First-principles data

* formation of MoONCl* and H* from MoO(NH)Cl* on the Mo/N-terminated β-Mo2N(001) slab: rev-vdW-DF2 (remark: this method puts whole depositions too far uphill) ΔE of reaction with adsorbates at infinite separation -0.22 eV
* 2×1-reconstructed clean Si(001), reaction PH3(g) → PH2* + H* (dissociative adsorption; PH2 goes to the Si atom and H to the P atom) at the two atoms of one dimer (bare Si and bare P), 2.36 nm² cell: r2SCAN+rVV10 (remark: not checked against measurements) reaction energy with the separated reactants as the zero of energy, to the product -1.49 eV
* AlN(0001) with 75% of the surface Al atoms bearing NH2 and 25% bearing NH3, reaction Ru(tmm)(CO)3 → Ru(tmm)(CO)2* + CO (Ru(tmm)(CO)3 = tricarbonyl(trimethylenemethane)ruthenium), 1.00 nm² cell: optB88-vdW//r2SCAN+rVV10 (remark: not checked against measurements; the polar slab has an unscreened field) reaction energy with the products still adsorbed, referenced to the separated reactants 0.39 eV, reaction energy from the separated reactants to the separated products 0.62 eV, by-product desorption energy 0.23 eV
* the reaction Al(N(CH3)3)* → Al* + N(CH3)3* on Al-terminated Al3Ta(110): rev-vdW-DF2 (remark: this method puts whole depositions too far uphill) ΔE of reaction with adsorbates at infinite separation -0.45 eV